Crystal  Symmetry  Theory  Remark  net magnetic moment μ [Bohr magnetons per atom]
PbSn<sub>3</sub>Se<sub>4</sub>  R3m  r2SCAN+rVV10  -  0.00
SnNb<sub>2</sub>O<sub>4</sub>  R3m  r2SCAN+rVV10  -  0.00
Li<sub>5</sub>MgHf<sub>18</sub>N<sub>24</sub>  Cmmm  r2SCAN meta-GGA  -  0.00
MgGaB<sub>6</sub>  Cmce  r2SCAN+rVV10  -  0.00
LiPdH3  R-3c  r2SCAN meta-GGA  -  0.00
MgZn<sub>3</sub>Sb<sub>8</sub>O<sub>16</sub>  C222  r2SCAN+rVV10  -  0.00
CaV<sub>2</sub>O<sub>5</sub>  Pmmn  r2SCAN+U  -  0.00
K<sub>2</sub>CuVSe<sub>2</sub>S<sub>2</sub>  P-1  r2SCAN meta-GGA  -  0.00
Ca<sub>2</sub>FeMo<sub>3</sub>O<sub>12</sub>  C2/c  r2SCAN+U  the magnetic order is undecided  0.22
Bi<sub>12</sub>WMo<sub>3</sub>Te<sub>2</sub>O<sub>36</sub>  P1  DFT (PBEsol)  -  0.00
M-type LuTaO4  C2/c  HSE06 hybrid DFT  -  0.00
bixbyite indium(III) oxide  Ia-3  r2SCAN+rVV10  -  0.00